Simulation summary

BaLa2Se3 (P-3m1) by LDA+SOC (remark: doubtful: it includes the strain energy of another functional's geometry) => formation energy from the elements -2.0 eV per atom
Pb4SnSTe4 (R-3m), (10-10)-plane biaxial strain: -1% by DFT (r2SCAN) (remark: without LO-TO splitting) => highest-frequency Γ mode without LO–TO splitting 186 1/cm
Ba2GeO4 (I4/mmm), -1% uniaxial strain parallel to [001] by DFT (r2SCAN) => atomic volume 15 Å³ per atom
NaLiLaScTe4 (P2/m) by DFT (PBEsol) => calculated electronic band gap 0.8 eV
Hf2B (R3m) by SevenNet-l3i5 (machine-learned potential) => softest optical mode frequency at q = 0 (negative if unstable) 47.74 1/cm
Zn2SeTe (P3m1) by DFT (r2SCAN) => atomic volume 26 Å³ per atom
orthorhombic CuGeO3 (Pmma), (001)-plane biaxial strain: +1% by MACE-MPA-0+D3(BJ) (machine-learned potential) (remark: not the ground state) => ΔE vs. the undeformed cell 1.077 meV atom⁻¹, direction-averaged in-plane stress σip (positive for tension) 1.427 GPa
ScPd2Zn (P4/mmm) by DFT (LDA) => electronic density of states near the Fermi level (within about 0.2 eV) 0.633 states/eV per atom, ⟨vF⟩ 3.754 10⁵ m/s
LaZnGe (P-6m2) by HSEsol => atomic volume 23 Å³ per atom
Al4P3As (Amm2), -4.5% biaxial strain in the (010) plane by DFT (r2SCAN) => atomic volume 20 Å³ per atom
B3PAsSb (Cm), +0.8% uniaxial strain parallel to [100] by PET-OMAD-S (machine-learned potential) => ΔE vs. the undeformed cell 0.749 meV atom⁻¹, uniaxial stress (tension positive) 2.107 GPa
HgZn3S3Te (R3m), -1.6% uniaxial strain parallel to [1-100] by DFT (PBEsol) => atomic volume 22 Å³ per atom